{"compound": "a single P adatom on Fe(100)", "method": "transition-state theory on r²SCAN+rVV10 with RPBE's prefactor", "remark": "this method missed its lab check on barriers", "adatom hop rate per path along the easy diffusion direction at 25 °C [s⁻¹]": 4.8e-15, "adatom hop rate per path along the easy diffusion direction at 100 °C [s⁻¹]": 1.3e-09, "adatom hop rate per path along the easy diffusion direction at 250 °C [s⁻¹]": 0.0021, "adatom hop rate per path along the easy diffusion direction at 400 °C [s⁻¹]": 5.9}
{"compound": "single Co adatom on Cu(1 ML, pseudomorphic)/Pt(111)", "method": "transition-state theory on PBEsol with r²SCAN+rVV10's prefactor", "remark": "not checked against measurements; it's partly embedded in the top layer; the added element's arrangement is assumed", "adatom hop rate per path along the easy diffusion direction at 25 °C [s⁻¹]": 6e+08, "adatom hop rate per path along the easy diffusion direction at 100 °C [s⁻¹]": 3.6e+09, "adatom hop rate per path along the easy diffusion direction at 250 °C [s⁻¹]": 2.8e+10, "adatom hop rate per path along the easy diffusion direction at 400 °C [s⁻¹]": 8.6e+10}
{"compound": "Pd adatom on Ag(100)", "method": "transition-state theory on r²SCAN+rVV10", "remark": "this method missed its lab check on barriers", "adatom hop rate per path along the easy diffusion direction at 25 °C [s⁻¹]": 0.017, "adatom hop rate per path along the easy diffusion direction at 100 °C [s⁻¹]": 13, "adatom hop rate per path along the easy diffusion direction at 250 °C [s⁻¹]": 23000, "adatom hop rate per path along the easy diffusion direction at 400 °C [s⁻¹]": 1.5e+06}
{"compound": "single W adatom on Mo(110) with Pb in a quarter of its top layer", "method": "transition-state theory on r²SCAN+rVV10", "remark": "not checked against measurements; the adatom is metastable, as it's lower once it enters or rearranges the surface; the added element's arrangement is assumed", "adatom hop rate per path along the easy diffusion direction at 25 °C [s⁻¹]": 7.4e-21, "adatom hop rate per path along the easy diffusion direction at 100 °C [s⁻¹]": 2.6e-14, "adatom hop rate per path along the easy diffusion direction at 250 °C [s⁻¹]": 7.9e-07, "adatom hop rate per path along the easy diffusion direction at 400 °C [s⁻¹]": 0.011}
{"compound": "isolated Pd adatom on H-passivated Si(111) with one H per top-layer Si atom", "method": "transition-state theory on rev-vdW-DF2 with r²SCAN+rVV10's prefactor", "remark": "the same calculation in r2SCAN+rVV10 missed its lab check on barriers; the adatom is metastable, as it's lower once it enters or rearranges the surface; it lies within the top layers, so is no ordinary adatom; the saddle lies beneath the surface; only a scale, as the barrier is under 3 kT", "adatom hop rate per path along the easy diffusion direction at 400 °C [s⁻¹]": 2.1e+11}
{"compound": "F adatom on bare RuO2(110)", "method": "transition-state theory on r²SCAN+rVV10 with rev-vdW-DF2's prefactor", "remark": "this method missed its lab check on barriers; the slab's magnetism may be an artefact", "adatom hop rate per path along the easy diffusion direction at 25 °C [s⁻¹]": 2.6e-08, "adatom hop rate per path along the easy diffusion direction at 100 °C [s⁻¹]": 0.00031, "adatom hop rate per path along the easy diffusion direction at 250 °C [s⁻¹]": 14, "adatom hop rate per path along the easy diffusion direction at 400 °C [s⁻¹]": 5100}
{"compound": "single Si adatom on unpassivated W-terminated WC(0001)", "method": "transition-state theory on RPBE with r²SCAN+rVV10's prefactor", "remark": "the same calculation in r2SCAN+rVV10 missed its lab check on barriers", "adatom hop rate per path along the easy diffusion direction at 25 °C [s⁻¹]": 930000, "adatom hop rate per path along the easy diffusion direction at 100 °C [s⁻¹]": 2e+07, "adatom hop rate per path along the easy diffusion direction at 250 °C [s⁻¹]": 6.7e+08, "adatom hop rate per path along the easy diffusion direction at 400 °C [s⁻¹]": 4.7e+09}
{"compound": "single Ta adatom on bare CoSi2(111), ending in a Si-Co-Si trilayer", "method": "transition-state theory on rev-vdW-DF2 with r²SCAN+rVV10's prefactor", "remark": "the same calculation in r2SCAN+rVV10 missed its lab check on barriers", "adatom hop rate per path along the easy diffusion direction at 25 °C [s⁻¹]": 7.9e-26, "adatom hop rate per path along the easy diffusion direction at 100 °C [s⁻¹]": 3.1e-18, "adatom hop rate per path along the easy diffusion direction at 250 °C [s⁻¹]": 1.4e-09, "adatom hop rate per path along the easy diffusion direction at 400 °C [s⁻¹]": 8.8e-05}
{"compound": "Zn adatom on Al(111)", "method": "transition-state theory on RPBE with r²SCAN+rVV10's prefactor", "remark": "the same calculation in r2SCAN+rVV10 missed its lab check on barriers; only a scale, as the barrier is under 3 kT", "adatom hop rate per path along the easy diffusion direction at 25 °C [s⁻¹]": 2.3e+11, "adatom hop rate per path along the easy diffusion direction at 100 °C [s⁻¹]": 3.4e+11, "adatom hop rate per path along the easy diffusion direction at 250 °C [s⁻¹]": 5.3e+11, "adatom hop rate per path along the easy diffusion direction at 400 °C [s⁻¹]": 6.7e+11}
{"compound": "Pb adatom on bare TaC(100)", "method": "transition-state theory on RPBE with r²SCAN+rVV10's prefactor", "remark": "the same calculation in r2SCAN+rVV10 missed its lab check on barriers", "adatom hop rate per path along the easy diffusion direction at 25 °C [s⁻¹]": 41000, "adatom hop rate per path along the easy diffusion direction at 100 °C [s⁻¹]": 1.2e+06, "adatom hop rate per path along the easy diffusion direction at 250 °C [s⁻¹]": 5.6e+07, "adatom hop rate per path along the easy diffusion direction at 400 °C [s⁻¹]": 4.7e+08}
{"compound": "a single Na adatom on monolayer WS2", "method": "transition-state theory on rev-vdW-DF2 with r²SCAN+rVV10's prefactor", "remark": "the same calculation in r2SCAN+rVV10 missed its lab check on barriers; only a scale, as the barrier is under 3 kT", "adatom hop rate per path along the easy diffusion direction at 25 °C [s⁻¹]": 3.1e+11, "adatom hop rate per path along the easy diffusion direction at 100 °C [s⁻¹]": 4.7e+11, "adatom hop rate per path along the easy diffusion direction at 250 °C [s⁻¹]": 7.5e+11, "adatom hop rate per path along the easy diffusion direction at 400 °C [s⁻¹]": 9.8e+11}
{"compound": "Sn adatom on Rh(100)", "method": "transition-state theory on r²SCAN+rVV10", "remark": "this method missed its lab check on barriers; the program warned about an electronic state", "adatom hop rate per path along the easy diffusion direction at 25 °C [s⁻¹]": 0.52, "adatom hop rate per path along the easy diffusion direction at 100 °C [s⁻¹]": 190, "adatom hop rate per path along the easy diffusion direction at 250 °C [s⁻¹]": 150000, "adatom hop rate per path along the easy diffusion direction at 400 °C [s⁻¹]": 6.3e+06}
{"compound": "lone hydrogen adatom on bare cubic-phase TaN(100) with a distorted structure", "method": "transition-state theory on RPBE with rev-vdW-DF2's prefactor", "remark": "the same calculation in r2SCAN+rVV10 missed its lab check on barriers; a soft, vacancy-free slab, unlike the real crystal", "adatom hop rate per path along the easy diffusion direction at 25 °C [s⁻¹]": 13, "adatom hop rate per path along the easy diffusion direction at 100 °C [s⁻¹]": 3300, "adatom hop rate per path along the easy diffusion direction at 250 °C [s⁻¹]": 1.9e+06, "adatom hop rate per path along the easy diffusion direction at 400 °C [s⁻¹]": 6.4e+07}
{"compound": "one Co atom adsorbed on two Pt monolayers grown pseudomorphically on Ru(0001)", "method": "transition-state theory on RPBE with r²SCAN+rVV10's prefactor", "remark": "not checked against measurements; the adatom is metastable, as it's lower once it enters or rearranges the surface; the added element's arrangement is assumed", "adatom hop rate per path along the easy diffusion direction at 25 °C [s⁻¹]": 3.2e+09, "adatom hop rate per path along the easy diffusion direction at 100 °C [s⁻¹]": 1.2e+10, "adatom hop rate per path along the easy diffusion direction at 250 °C [s⁻¹]": 5.5e+10}
{"compound": "Hf adatom on Ir(111)", "method": "transition-state theory on RPBE with r²SCAN+rVV10's prefactor", "remark": "the same calculation in r2SCAN+rVV10 missed its lab check on barriers", "adatom hop rate per path along the easy diffusion direction at 25 °C [s⁻¹]": 120000, "adatom hop rate per path along the easy diffusion direction at 100 °C [s⁻¹]": 3.3e+06, "adatom hop rate per path along the easy diffusion direction at 250 °C [s⁻¹]": 1.5e+08, "adatom hop rate per path along the easy diffusion direction at 400 °C [s⁻¹]": 1.3e+09}
{"compound": "In_1 on monolayer MoTe2", "method": "transition-state theory on PBEsol with r²SCAN+rVV10's prefactor", "remark": "the same calculation in r2SCAN+rVV10 missed its lab check on barriers; the program warned about an electronic state; only a scale, as the barrier is under 3 kT", "adatom hop rate per path along the easy diffusion direction at 250 °C [s⁻¹]": 1.1e+11, "adatom hop rate per path along the easy diffusion direction at 400 °C [s⁻¹]": 2e+11}
{"compound": "Fe adatom on Pd(111)", "method": "transition-state theory on PBEsol", "remark": "the same calculation in r2SCAN+rVV10 missed its lab check on barriers; only a scale, as the barrier is under 3 kT", "adatom hop rate per path along the easy diffusion direction at 400 °C [s⁻¹]": 1.9e+11}
{"compound": "Zn adatom on bare ZrN(100)", "method": "transition-state theory on r²SCAN+rVV10", "remark": "this method missed its lab check on barriers; the program warned about an electronic state", "adatom hop rate per path along the easy diffusion direction at 25 °C [s⁻¹]": 4.8e+08, "adatom hop rate per path along the easy diffusion direction at 100 °C [s⁻¹]": 2.6e+09, "adatom hop rate per path along the easy diffusion direction at 250 °C [s⁻¹]": 1.8e+10, "adatom hop rate per path along the easy diffusion direction at 400 °C [s⁻¹]": 5.1e+10}
{"compound": "Hf adatom on Ni(100)", "method": "transition-state theory on RPBE", "remark": "the same calculation in r2SCAN+rVV10 missed its lab check on barriers", "adatom hop rate per path along the easy diffusion direction at 25 °C [s⁻¹]": 5.9, "adatom hop rate per path along the easy diffusion direction at 100 °C [s⁻¹]": 1200, "adatom hop rate per path along the easy diffusion direction at 250 °C [s⁻¹]": 500000, "adatom hop rate per path along the easy diffusion direction at 400 °C [s⁻¹]": 1.4e+07}
{"compound": "single Co adatom on Cu(100) with W in a quarter of its top layer", "method": "transition-state theory on r²SCAN+rVV10 with PBEsol's prefactor", "remark": "not checked against measurements; the adatom is metastable, as it's lower once it enters or rearranges the surface; the adatom is partly embedded, or the surface buckles under it; the added element's arrangement is assumed", "adatom hop rate per path along the easy diffusion direction at 25 °C [s⁻¹]": 5600, "adatom hop rate per path along the easy diffusion direction at 100 °C [s⁻¹]": 340000, "adatom hop rate per path along the easy diffusion direction at 250 °C [s⁻¹]": 3.6e+07, "adatom hop rate per path along the easy diffusion direction at 400 °C [s⁻¹]": 4.8e+08}
{"compound": "single P atom adsorbed on the bare (-111) surface of monoclinic HfO2", "method": "transition-state theory on PBEsol with r²SCAN+rVV10's prefactor", "remark": "the same calculation in r2SCAN+rVV10 missed its lab check on barriers", "adatom hop rate per path along the easy diffusion direction at 25 °C [s⁻¹]": 1.3e-07, "adatom hop rate per path along the easy diffusion direction at 100 °C [s⁻¹]": 0.0011, "adatom hop rate per path along the easy diffusion direction at 250 °C [s⁻¹]": 32, "adatom hop rate per path along the easy diffusion direction at 400 °C [s⁻¹]": 10000}
{"compound": "N adatom on adsorbate-free, siloxane-terminated α-quartz SiO2(0001), single-adatom limit", "method": "transition-state theory on rev-vdW-DF2", "remark": "the same calculation in r2SCAN+rVV10 missed its lab check on barriers; the adatom is metastable, as it's lower once it enters or rearranges the surface; the prefactor is assumed, and may be tenfold off; only a scale, as the barrier is under 3 kT", "adatom hop rate per path along the easy diffusion direction at 25 °C [s⁻¹]": 4e+12, "adatom hop rate per path along the easy diffusion direction at 100 °C [s⁻¹]": 5.5e+12, "adatom hop rate per path along the easy diffusion direction at 250 °C [s⁻¹]": 8.5e+12, "adatom hop rate per path along the easy diffusion direction at 400 °C [s⁻¹]": 1.2e+13}
{"compound": "Nb/β-Mo2N(001) (single adatom, clean surface)", "method": "transition-state theory on rev-vdW-DF2", "remark": "the same calculation in r2SCAN+rVV10 missed its lab check on barriers; the adatom is metastable, as it's lower once it enters or rearranges the surface", "adatom hop rate per path along the easy diffusion direction at 25 °C [s⁻¹]": 10, "adatom hop rate per path along the easy diffusion direction at 100 °C [s⁻¹]": 2100, "adatom hop rate per path along the easy diffusion direction at 250 °C [s⁻¹]": 850000, "adatom hop rate per path along the easy diffusion direction at 400 °C [s⁻¹]": 2.4e+07}
{"compound": "Ti adatom on Au(111)", "method": "transition-state theory on r²SCAN+rVV10", "remark": "this method missed its lab check on barriers; the adatom is metastable, as it's lower once it enters or rearranges the surface; only a scale, as the barrier is under 3 kT", "adatom hop rate per path along the easy diffusion direction at 25 °C [s⁻¹]": 1e+12, "adatom hop rate per path along the easy diffusion direction at 100 °C [s⁻¹]": 1.2e+12, "adatom hop rate per path along the easy diffusion direction at 250 °C [s⁻¹]": 1.6e+12, "adatom hop rate per path along the easy diffusion direction at 400 °C [s⁻¹]": 1.8e+12}
{"compound": "isolated Au adatom on Ta(110) under 3% biaxial compressive strain", "method": "transition-state theory on r²SCAN+rVV10", "remark": "not checked against measurements", "adatom hop rate per path along the easy diffusion direction at 25 °C [s⁻¹]": 68000, "adatom hop rate per path along the easy diffusion direction at 100 °C [s⁻¹]": 1.8e+06, "adatom hop rate per path along the easy diffusion direction at 250 °C [s⁻¹]": 7.8e+07, "adatom hop rate per path along the easy diffusion direction at 400 °C [s⁻¹]": 6.3e+08}
{"compound": "Ga adatom on bare GaAs(110)", "method": "transition-state theory on HSE06//r²SCAN+rVV10 with r²SCAN+rVV10's prefactor", "remark": "the same calculation in r2SCAN+rVV10 missed its lab check on barriers", "adatom hop rate per path along the easy diffusion direction at 25 °C [s⁻¹]": 5.6e+09, "adatom hop rate per path along the easy diffusion direction at 100 °C [s⁻¹]": 1.8e+10, "adatom hop rate per path along the easy diffusion direction at 250 °C [s⁻¹]": 6.5e+10}
{"compound": "Sb adatom on Mg(0001)", "method": "transition-state theory on RPBE with r²SCAN+rVV10's prefactor", "remark": "the same calculation in r2SCAN+rVV10 missed its lab check on barriers; only a scale, as the barrier is under 3 kT", "adatom hop rate per path along the easy diffusion direction at 250 °C [s⁻¹]": 2.2e+11, "adatom hop rate per path along the easy diffusion direction at 400 °C [s⁻¹]": 3.6e+11}
{"compound": "single Ta atom adsorbed on monolayer 1T-HfS2", "method": "transition-state theory on PBEsol with r²SCAN+rVV10's prefactor", "remark": "the same calculation in r2SCAN+rVV10 missed its lab check on barriers", "adatom hop rate per path along the easy diffusion direction at 25 °C [s⁻¹]": 2.2e-05, "adatom hop rate per path along the easy diffusion direction at 100 °C [s⁻¹]": 0.064, "adatom hop rate per path along the easy diffusion direction at 250 °C [s⁻¹]": 580, "adatom hop rate per path along the easy diffusion direction at 400 °C [s⁻¹]": 90000}
{"compound": "adsorbed Pt monomer on W(110) stretched biaxially by 1.5%", "method": "transition-state theory on PBEsol with r²SCAN+rVV10's prefactor", "remark": "not checked against measurements", "adatom hop rate per path along the easy diffusion direction at 25 °C [s⁻¹]": 16, "adatom hop rate per path along the easy diffusion direction at 100 °C [s⁻¹]": 2000, "adatom hop rate per path along the easy diffusion direction at 250 °C [s⁻¹]": 510000, "adatom hop rate per path along the easy diffusion direction at 400 °C [s⁻¹]": 1.1e+07}
{"compound": "a single F adatom on monolayer 1T-PtS2", "method": "transition-state theory on PBEsol with r²SCAN+rVV10's prefactor", "remark": "the same calculation in r2SCAN+rVV10 missed its lab check on barriers", "adatom hop rate per path along the easy diffusion direction at 25 °C [s⁻¹]": 8600, "adatom hop rate per path along the easy diffusion direction at 100 °C [s⁻¹]": 550000, "adatom hop rate per path along the easy diffusion direction at 250 °C [s⁻¹]": 6.4e+07, "adatom hop rate per path along the easy diffusion direction at 400 °C [s⁻¹]": 9.1e+08}
{"compound": "Ag adatom on V(110)", "method": "transition-state theory on RPBE with PBEsol's prefactor", "remark": "the same calculation in r2SCAN+rVV10 missed its lab check on barriers; the slab's magnetism may be an artefact", "adatom hop rate per path along the easy diffusion direction at 25 °C [s⁻¹]": 2.4e+09, "adatom hop rate per path along the easy diffusion direction at 100 °C [s⁻¹]": 8.3e+09, "adatom hop rate per path along the easy diffusion direction at 250 °C [s⁻¹]": 3.5e+10}
{"compound": "Na adatom on Hf(0001)", "method": "transition-state theory on PBEsol", "remark": "the same calculation in r2SCAN+rVV10 missed its lab check on barriers; only a scale, as the barrier is under 3 kT", "adatom hop rate per path along the easy diffusion direction at 25 °C [s⁻¹]": 6.4e+11, "adatom hop rate per path along the easy diffusion direction at 100 °C [s⁻¹]": 7e+11, "adatom hop rate per path along the easy diffusion direction at 250 °C [s⁻¹]": 7.8e+11, "adatom hop rate per path along the easy diffusion direction at 400 °C [s⁻¹]": 8.3e+11}